Simulation summary

Task: estimate the BSE on r2SCAN result for nitrosyl hexafluorophosphate ((NO)(PF₆)) [P1].
Answer: linear dichroism at the O 1s absorption edge 15.53 Mb and BSE depth of the lowest-energy O K-edge XAS peak below the CBM 8.0 eV